a 2-atom Bi cluster on Mo(110), with half a layer of O in threefold hollows (2×1) (lowest form found, unreacted with the surface) was studied in PBEsol (remark: the same calculation in r2SCAN+rVV10 missed its lab check), where its island binding energy per atom with respect to well-separated adatoms (> 0 if bound) equals -0.02 eV, its single-atom removal energy, referenced to an isolated adatom on the surface equals -0.03 eV and its energy released per atom on forming the adsorbed cluster from free gas-phase atoms (positive if exothermic) equals 3.25 eV.
Within HSE06 (relaxed in HSE06), substitutional Cl on the O site in amorphous In-Zn-O (In:Zn = 1:1) (at an O site originally bonded to In at 2.08 Å, In at 2.12 Å, In at 2.15 Å) (remark: a learned potential made the glass; not checked against measurements; one site in one model; one of its charges may have a lower form; may include the glass's own relaxation; includes a lasting rearrangement of the glass) is found to have a (1+/1-) defect level below the bottom of the conduction band of -0.66 eV.
gaseous NaC7H18NSi, the monomer of Na3(C7H18NSi)3 (C7H18NSi has SMILES CC(C)(C)[N-][Si](C)(C)C) (from the crystal with space group P-1, 2 formula units per primitive cell, an ordered model of a disordered crystal) was studied in rev-vdW-DF2, where its dipole moment equals 6.49 D.
Within r²SCAN+rVV10//rev-vdW-DF2, the reaction TaH(NH3)Cp2* → Ta(NH3)Cp2* + H* on N-terminated ε-TaN(10-11) (remark: the same calculation in rev-vdW-DF2 missed its lab check; an adsorbate's ring lies on the surface, and has nearly left its metal; the barrier may be far too high, as the path may not begin at the reactant's lowest pose) is found to have an activation energy from the adsorbed reactant of 0.54 eV.
Within optB86b-vdW on r²SCAN geometries, Cu hopping between interstitial positions in titanium monosilicide (TiSi) (space group Pnma, no. 62) (axes b < c < a) (remark: not checked against measurements) is found to have an activation energy for migration in the [010] direction of 2.06 eV, an Em (3D) of 2.42 eV and a highest saddle-point energy along the Cu diffusion path relative to bulk Cu of 4.61 eV.
the aqueous cleavage of the Si-O bond of Si-OH at a bridgehead of the cage Si(OSiH2O)3SiH (a cluster model of SiO2) by OH⁻ (3 further explicit waters, etchant at 1 mol/L, associative path) was studied in LC-ωPBE-D3(BJ)/SMD//B3LYP-D4 (remark: this method missed its lab check; the change with temperature is unreliable), where its log10 of the Eyring rate constant per bond (s⁻¹) at 80 °C and 1 M etchant equals 2.4.
Within r²SCAN-D4//ωB97X-D3(BJ), the gas-phase dissociative ionization e⁻ + TiCl3(dmae) → TiCl2(dmae) + Cl⁺ + 2 e⁻ (dmae: 2-dimethylaminoethoxo) (remark: not checked against measurements) is found to have a 0 K thermochemical limit for the reaction of 16.94 eV.
Within HSE06 on r²SCAN geometries, oxygen on the carbon sublattice at the Si-core 90° Shockley partial dislocation in silicon carbide (SiC) (space group F-43m, no. 216) (Burgers vector 1/6⟨112⟩, line along ⟨110⟩, glide plane (111), core structure: glide set, with the double-period reconstruction, one defect per 12.3 Å of line) (remark: the same calculation in r2SCAN missed its lab check in Si) is found to have a binding energy to the dislocation in charge state +2 (positive = attractive) of 0.76 eV, a binding energy to the dislocation in charge state +1 (positive = attractive) of 1.07 eV and a binding energy to the dislocation in charge state 0 (positive = attractive) of 1.66 eV.
Within rev-vdW-DF2, the band of the O-H stretch of hydrogen-bonded OH bonded to Si (one mode per cell) at the reacting site before the step O-H* + O-HfBr3* → (O)2HfBr2* + HBr (earlier: HfBr4 binds at O-H and loses Br as HBr) on amorphous SiO2 with 4.1 OH per nm² (1.5 nm² cell) (remark: not checked against measurements; one small patch, and a learned potential made the glass) is found to have an out-of-plane IR intensity per cell of 25 km/mol.
Within ωB97M-V//ωB97X-D3(BJ), an intermediate of the gas-phase protolysis W(NH2)3Cl2 + NH3 → W(NH2)4Cl + HCl (doublet, whose only reacting bonds are the old H-N and the new W-N, off the path) (remark: not checked against measurements; strong spin-orbit coupling is left out) is found to have an enthalpy minus the summed enthalpies of the isolated reactants, all at 298 K of 3.6 kJ/mol.
Within r2SCAN, Ta hopping between interstitial positions in tungsten mononitride (WN) (space group Pm-3m, no. 221) (remark: not checked against measurements) is found to have an activation energy for migration in the [001] direction of 7.65 eV, an upper bound on the barrier to 3D long-range migration, Em of 7.70 eV and a highest saddle-point energy along the Ta diffusion path relative to bulk Ta of 7.15 eV.
interstitial nitrogen in the (112)[1-10] symmetrical tilt boundary of θ-phase CuAl2 (1.21 solute atoms per nm²) was studied in PBEsol + Landauer transport (remark: the same calculation in r2SCAN missed its lab check on pure metals' clean boundaries; may include another fault beside the boundary; a lower structure may exist; may not be converged), where its RA_doped − RA_clean equals 0.142 fΩ m², its resistance-area product equals 0.658 fΩ m², its mean electron reflection probability equals 40.3 % and its Landauer conductance per unit area equals 0.6132 ×10¹⁵ S/m².
The reaction Si-O + HBr → Si-Br + H-O of one molecule with one Si-O bond in amorphous SiO_x (x = 1.75) in a supercell of composition Si40O70 (at one 1.63 Å bond picked as typical, with the attacked Si bonded to 3 O and 1 Si, and the leaving O to 2 Si at an angle of 147° to the bond, in the product) was studied in r²SCAN+rVV10 (remark: the glass is a bond-switching model; the attacked bond doesn't fully break), where its net atomic charge on the attacked Si (Bader) equals 2.33 e, its q_Bader(leaving O) equals -1.55 e, its AIM charge on the bromine atom from the reactant molecule equals -0.67 e and its QTAIM charge of the transferred H atom equals 0.68 e.
the second transition state in the aqueous cleavage of the Si-N bond of Si(OH)3-NHSi(OH)3 (a cluster model of silicon nitride) by HO2⁻ (keeping its O-O bond) (3 further explicit waters, etchant at 1 mol/L, associative path; at this point: H transfer) was studied in ωB97M-V/SMD//B3LYP-D4, where its Wiberg bond index of the Si–N bond to the leaving group equals 0.49, its partial charge on the central Si from IAO population analysis equals 1.83 e and its q_IAO(leaving N) equals -1.09 e.
Within HSE06 ΔSCF on r²SCAN geometries, an O atom (neighbours Ga at 1.84 Å (which has 4 O), Zn at 1.99 Å (5 O), Zn at 1.99 Å (4 O), Zn at 2.11 Å (5 O)) in amorphous Ga-Zn oxide (Ga:Zn = 1:5) (defect-free, quenched sample 3) (remark: not checked against measurements; a learned potential made the glass) is found to have an O 1s chemical shift in binding energy, referenced to the average of all O sites in the defect-free film of 0.23 eV.
a single Ge_ad on Si(111) with all top-layer Si atoms singly F-terminated was studied in transition-state theory on rev-vdW-DF2 with r²SCAN+rVV10's prefactor (remark: the same calculation in r2SCAN+rVV10 missed its lab check on barriers; the adatom is metastable, as it's lower once it enters or rearranges the surface; an idealized termination), where its hopping rate per path in the easiest direction at 25 °C equals 3.2e+09 s⁻¹, its hopping rate per path in the easiest direction at 100 °C equals 1.1e+10 s⁻¹ and its hopping rate per path in the easiest direction at 250 °C equals 4.7e+10 s⁻¹.
the transfer of one hydrogen atom from CoH(PF3)4* to the surface, leaving Co(PF3)4*, on CoSi(100) (Co/Si-terminated, 2.6 preadsorbed PF3/nm²) (1.56 nm² cell) was studied in r²SCAN+rVV10//rev-vdW-DF2 (remark: the same calculation in rev-vdW-DF2 missed its lab check on clean surfaces' barriers; the slab's lower magnetic state isn't used), where its TS energy vs. gas-phase reactant equals -0.34 eV.
An O vacancy holding one H (charge 0; as H on metal; the missing O was bonded to 3 Ga; nearest metals Ga at 1.9 Å, Ga at 2.2 Å, Ga at 2.3 Å, Ga at 3.0 Å and Ga at 3.5 Å) in non-crystalline Ga2O3 was studied in r2SCAN (remark: not checked against measurements; a learned potential made the glass; this form is never the stable one in HSE06), where its RMS field spread σB of the whole In, Ga and H EPR hyperfine pattern about its center of gravity equals 170.5 mT, its square root of the second central moment of the full EPR spectrum due to In, Ga and H hyperfine interactions without the nucleus contributing most equals 8.5 mT and its unpaired-spin participation ratio relative to the cell size (about 180 atoms) equals 0.019.
gaseous WPhF5 (name: pentafluoro(phenyl)tungsten) was studied in binary-encounter-Bethe (BEB) theory on G0W0 levels//ωB97X-D3(BJ) (remark: not checked against measurements), where its total electron impact ionisation cross-section at 70 eV equals 22.3 Å², its total electron impact ionisation cross-section at 100 eV equals 22.8 Å², its total electron impact ionisation cross-section at 200 eV equals 19.4 Å², its total electron impact ionisation cross-section at 500 eV equals 12.2 Å² and its total electron impact ionisation cross-section at 1000 eV equals 7.57 Å².
The crystal surface cut parallel to the (4 3 -1) plane of tungsten disilicide (WSi2) (C11b structure, unreconstructed, vicinal to (110), second lowest-energy edge termination in PBEsol at midway chemical potentials, whose least coordinated atom is Si with 5 neighbours, with 1 more Si atom per period than the crystal and its terraces would have) was studied in PBEsol (remark: not checked against measurements), where its surface energy σ (chemical potentials midway between the pure elements' limits) equals 2.65 J/m².
Cu_Ga-Ga_As in gallium arsenide (GaAs) (in its lowest form at each charge) was studied in HSEsol (remark: the spin is unsure), where its lowest principal elastic dipole moment at charge 0 (positive sign: defect expands the lattice) equals -6.7 eV, its second-largest principal component of the elastic dipole tensor for charge state 0 (positive if the defect expands the lattice) equals 1.1 eV and its elastic dipole tensor, max. principal value (q = 0, > 0 for expansion) equals 8.2 eV.
wurtzite AlN with Ga on 12.5% of the cation sites and La on 12.5% of the cation sites (stress-free, one quasi-random Al36Ga6La6N48 cell) was studied in HSE06 on r²SCAN+rVV10 geometries (remark: this method missed its lab check), where its theoretical bandgap energy (counting any defect levels) equals 3.61 eV.
Within HSE06 on r²SCAN geometries, a Zn atom (bonded to 5 O; 3.20 Å from the defect) at an O vacancy holding one H (charge -1; as H on metal; the missing O was bonded to 2 In and 1 Zn; nearest metals In at 1.8 Å, In at 1.9 Å, Zn at 2.2 Å, Ga at 2.8 Å and Ga at 3.0 Å) in non-crystalline InGaZnO4 (remark: such values missed their lab check; a learned potential made the glass; the structure isn't a minimum in HSE06; it may ionize in a larger cell; metals trap two of the electrons, and in HSE06 such forms are almost never as stable as charge +1) is found to have a ⁶⁷Zn quadrupole coupling constant (C_Q) of 24.9 MHz.
K on Ti's site in TiAl3 (space group I4/mmm) was studied in optB86b-vdW on r²SCAN geometries (remark: not checked against measurements), where its solution energy of K relative to bulk K and bulk Ti equals 4.83 eV.
N_O-Li_i in monoclinic hafnia (charge +1, spin 1/2, on the O site with 3 Hf at a mean 2.08 Å, about C1 symmetry, nucleus: O with 3 Hf at 2.03 to 2.16 Å, 2.86 Å from the atom with the most spin) was studied in r²SCAN on HSE06 geometries (remark: this charge is never the stable one), where its nuclear quadrupole coupling constant of ¹⁷O equals 0.73 MHz and its spin density integrated over the atom's Voronoi cell equals 0.025 electrons.
Hf(NEtMe)4 adsorbed on bare In0.5Ga0.5As(110) (coverage 0.51 per nm², intact) was studied in r²SCAN+rVV10 (remark: the alloy is an ordered stand-in), where its min. d(Hf–As), adsorbate Hf to surface As equals 2.88 Å, its min. d(N–In), adsorbate N to surface In equals 2.32 Å, its min. d(N–Ga), adsorbate N to surface Ga equals 2.09 Å, its largest Δr(Hf–N) upon adsorption equals 0.235 Å, its largest Δr(C–N) upon adsorption equals 0.051 Å and its largest Δr(C–H) upon adsorption equals -0.013 Å.
Within r2SCAN, Na_Ca-F_i in cubic calcium fluoride (charge 0) (remark: such values missed their lab check, which had only other elements) is found to have a F 1s EB(defective) − EB(pristine) in the initial-state picture for an atom 1.1 Å from the defect centre of 4.51 eV, an initial-state F 1s BE shift vs. pristine bulk (one atom at 2.1 Å from the defect center, lower-valued of 2 distinct environments there) of 1.69 eV, an initial-state F 1s core-level binding energy shift relative to the pristine crystal for an atom 2.1 Å from the defect center (higher value of 2 inequivalent site types at that distance) of 3.51 eV, an initial-state F 1s BE shift vs. the perfect crystal (avg. of 3 atoms, 2.5 Å from defect center) of -0.45 eV, a F 1s EB(defective) − EB(pristine) in the initial-state picture for an atom 2.6 Å from the defect centre of -0.44 eV and a F 1s EB(defective) − EB(pristine) in the initial-state picture for an atom 3.0 Å from the defect centre of -0.39 eV.
Within TASK, S_O near the a-HfO2/monolayer WS2 interface (3.0 Å into the amorphous HfO2 from interface 1, at a site bonded to 3 Hf) (remark: one site in one model; includes a wider rearrangement of the stack; not converged with the cell's size; the same calculation in HSE06 missed its lab check) is found to have a trap level Et(+4/0) measured from EV of the WS2 monolayer of 0.72 eV.
Within PBEsol (partly with r²SCAN force constants) + T-matrix and Boltzmann transport, N_i in zincblende boron phosphide (charge -1, no free-carrier scattering) (remark: the same calculation in r2SCAN missed its lab check on dopants that give free carriers; may not be converged in the phonon mesh; from a small supercell, whose images affect the defect strongly; rough, as an atom is too loosely held to be harmonic) is found to have a critical defect concentration for a 10% drop in κL at 300 K of 7e+18 cm⁻³ and a critical defect concentration for a 50% drop in κL at 300 K of 1.2e+20 cm⁻³.
An H atom (of a hydroxyl; nearest O at 0.974 and 2.04 Å; its O has Ga at 2.04 Å (which has 5 O), Zn at 2.19 Å (5 O), In at 2.21 Å (7 O)) at interstitial H (charge +1; as a hydroxyl; nearest metals Zn at 2.3 Å, Ga at 2.4 Å, In at 2.6 Å, Ga at 3.0 Å and In at 3.0 Å) in amorphous phase of In-Ga-Zn-O with 3:2:1 cation stoichiometry was studied in r2SCAN (remark: such values missed their lab check, which had only other elements; a learned potential made the glass), where its electric quadrupole coupling constant C_Q of the ²H nucleus equals 0.271 MHz and its electric field gradient asymmetry parameter equals 0.06.
A free-standing (11-20) slab, 1.2 nm thick, of Al3Ni2 (space group P-3m1, no. 164) (6 atomic layers, 300 K, current along [0001]) was studied in RPBE on rescaled r²SCAN geometries (remark: not checked against measurements), where its width-normalized ballistic conductance at ΔEF = -0.2 eV equals 10.3 G₀/nm, its width-normalized ballistic conductance at ΔEF = -0.1 eV equals 9.59 G₀/nm, its width-normalized ballistic conductance at ΔEF = +0.1 eV equals 8.35 G₀/nm and its width-normalized ballistic conductance at ΔEF = +0.2 eV equals 8.32 G₀/nm.
the aqueous conversion of [La(C2O4)2(H2O)4]⁻ (dodecahedral, singlet, ligand bound by 4 carboxyl O) to [La(C2O4)2(H2O)3]⁻ (pentagonal bipyramidal, singlet, ligand bound by 4 carboxyl O) (balanced by liquid water; ligand, in any protonation state: oxalate) was studied in ωB97M-V/SMD//B3LYP-D4 with no outer waters (remark: not checked against measurements), where its standard Gibbs energy change (ΔG°, 25 °C) equals 3.5 kJ/mol.